{"formula": "tetragonal RhCd3Cu4", "sg": "I4/mmm", "case": "in the unit cell of RhAu3Cu4", "xc": "DFT (LDA)", "density of states N(E) averaged over approximately EF ± 0.2 eV [states/eV per atom]": 0.398}
{"formula": "trigonal CoCu2", "sg": "P-3m1", "case": "+1.5% biaxial strain parallel to (0001)", "xc": "DFT-PBEsol", "density of states N(E) averaged over approximately EF ± 0.2 eV [states/eV per atom]": 0.801, "avg. Fermi velocity vF [10⁵ m/s]": 3.844, "spin polarization near the Fermi level [%]": -56.78, "largest single-site spin moment (m_max) [μB]": 1.525, "E_MCA (positive: easy axis, negative: easy plane) [meV/atom]": 0.025, "magnetocrystalline anisotropy energy density (positive for an easy axis) [MJ/m³]": 0.358}
{"formula": "gamma-molybdenum monocarbide", "xc": "HISS", "density of states N(E) averaged over approximately EF ± 0.2 eV [states/eV per atom]": 0.142}
{"formula": "trigonal In2Sn7", "sg": "P-31m", "xc": "hybrid DFT (HSE06)", "remark": "doubtful: the k-mesh, or the interpolation on it, may be too coarse", "density of states N(E) averaged over approximately EF ± 0.2 eV [states/eV per atom]": 0.446}
{"formula": "FeB-type titanium monoboride", "case": "+4.5% strain applied along the [100] axis", "xc": "r2SCAN+rVV10", "density of states N(E) averaged over approximately EF ± 0.2 eV [states/eV per atom]": 0.461, "strain energy per atom [meV/atom]": 25.45, "uniaxial stress (+ tensile, − compressive) [GPa]": 16.88}
{"formula": "trigonal Ni3CuAl2", "sg": "P3m1", "case": "(11-20) biaxial strain, ε∥ = +2.4%, ε⊥ = 0", "xc": "hybrid DFT (HSE06)", "density of states N(E) averaged over approximately EF ± 0.2 eV [states/eV per atom]": 0.422, "strain energy per atom [meV/atom]": 14.02, "⟨σ∥⟩ (tension positive) [GPa]": 7.282}
{"formula": "tetragonal Mn2InGa", "sg": "P4/mmm", "xc": "DFT-PBEsol", "density of states N(E) averaged over approximately EF ± 0.2 eV [states/eV per atom]": 0.511, "avg. Fermi velocity vF [10⁵ m/s]": 4.739, "spin polarization near the Fermi level [%]": -32.63, "largest single-site spin moment (m_max) [μB]": 2.656, "E_MCA (positive: easy axis, negative: easy plane) [meV/atom]": 0.238, "magnetocrystalline anisotropy energy density (positive for an easy axis) [MJ/m³]": 2.611}
{"formula": "orthorhombic MnTe2 (manganese ditelluride)", "sg": "Cmce", "case": "-0.8% biaxial strain parallel to (001)", "xc": "DFT (LDA)", "density of states N(E) averaged over approximately EF ± 0.2 eV [states/eV per atom]": 0.675, "spin polarization near the Fermi level [%]": -42.48, "largest single-site spin moment (m_max) [μB]": 2.245, "strain energy per atom [meV/atom]": 0.774, "⟨σ∥⟩ (tension positive) [GPa]": -0.612, "experiment": "unstrained MnTe2 (pyrite, Pa-3): ordered moment = 5 μB (for Mn)"}
{"formula": "ZrS", "sg": "P4/nmm", "xc": "DFT-PBEsol", "density of states N(E) averaged over approximately EF ± 0.2 eV [states/eV per atom]": 0.662, "avg. Fermi velocity vF [10⁵ m/s]": 5.034}
{"formula": "rhombohedral Mg2Rh3Pt", "sg": "R-3m", "case": "at 2.5 GPa", "xc": "DFT-PBEsol", "density of states N(E) averaged over approximately EF ± 0.2 eV [states/eV per atom]": 0.654}
{"formula": "Ni2Cu2Zn", "sg": "R-3m", "xc": "r2SCAN+rVV10", "density of states N(E) averaged over approximately EF ± 0.2 eV [states/eV per atom]": 0.715, "spin polarization near the Fermi level [%]": -58.44, "largest single-site spin moment (m_max) [μB]": 0.680}
{"formula": "CuO", "sg": "P63mc", "xc": "TM", "density of states N(E) averaged over approximately EF ± 0.2 eV [states/eV per atom]": 1.195}